DFT results

Crystal	Case	Theory	Remark	Result
a-SiO2 slab with 4.1 surface OH per nm²	reaction O-H* + HfCl4 → O-HfCl3* + HCl at a full inhibitor layer of trimethoxy(propyl)silane (bound by Si(nPr)(OMe)3 + H* → SiC5H13O2* + CH4O; 2.8 per nm²), 1.45 nm² supercell	rev-vdW-DF2//r2SCAN+rVV10	not checked against measurements; an unconfirmed saddle; one patch of a glass that a learned potential made; the slab has a lower form	TS energy relative to separated reactants 0.40 eV; activation energy E_a referenced to the adsorbed state 1.17 eV; change in transition-state energy due to the inhibitor (inhibited − uninhibited, most favorable site on each) 0.86 eV
bare W(110) surface	reaction Mo(C6H6)2 → C12H11Mo* + H* (by C-H scission) at a full inhibitor layer of acetic acid (bound by AcOH → C2H3O2* + ½ H2; 7.4 per nm²), 1.48 nm² supercell	r2SCAN+rVV10	not checked against measurements; a structure isn't fully relaxed; from a constrained structure, not a true saddle; the inhibitors move aside, over an unknown barrier	TS energy relative to separated reactants 6.42 eV; change in transition-state energy due to the inhibitor (inhibited − uninhibited, most favorable site on each) 10.27 eV